* RuCu8 in I4/mmm, at 6 GPa: r²SCAN calculated electronic band gap 0.00 eV
* HfZrNb2Ge2 in I4mm: PBEsol+DMFT calculated electronic band gap 0.00 eV
* Sc₂Pt₃Al in No. 166: rMS-RPBEl calculated electronic band gap 0.00 eV
* BaLaAg₂Sn₂ in No. 164: HSE06 calculated electronic band gap 0.00 eV
* CN in No. 58, under biaxial strain of +2.4% in the (010) plane, other dimensions fixed: HSE06 (remark: doubtful: the cell may not be fully relaxed) calculated electronic band gap 5.06 eV
* LN-type ZnTiO₃, [11̄00] axis strained by +1.6%, remaining dimensions unchanged: LDA calculated electronic band gap 2.80 eV [experiment: unstrained ZnTiO3 (R-3): band gap 3.1 eV]
* RbAlSbH in No. 156: r2SCAN0 calculated electronic band gap 3.30 eV
* InAl₇N₅As₂P in No. 6: HSE06 calculated electronic band gap 0.52 eV